Simulation summary

ZrTa2WC4(11-20) slab (R3m, rhombohedral), thickness t = 7.9 Å by r2SCAN => surface energy 3.2 J/m2
FeCo2B(010) slab (Pnma, orthorhombic), thickness t = 9.8 Å by PBEsol => surface energy 3.3 J/m2
Ca4AsBiO (I4mm, tetragonal), N_O defect, 1 in every 5 substituted by HSE06 => substitutional energy 5.1 eV
NbAu2(10-10) slab (P6/mmm, hexagonal), thickness t = 8.0 Å by LDA => work function φ 5.6 eV
Ca4Pt4SiGe3 (R3, rhombohedral) by LDA => density of states within about 0.4 eV of the Fermi energy 0.302 states/eV per atom
1T-titanium(IV) selenide by rVV10 => density of states within about 0.4 eV of the Fermi energy 0.386 states/eV per atom
YScCu2Te4 (P2/m, monoclinic), Cd_Y defect, 1 in every 4 substituted by r2SCAN => calculated largest Eg near the Fermi energy 0.343 eV, calculated HOMO-LUMO gap 0.000 eV
SrSn2Te3(010) slab (Immm, orthorhombic), thickness t = 9.6 Å by BLYP => E_vac − E_CBM 3.2 eV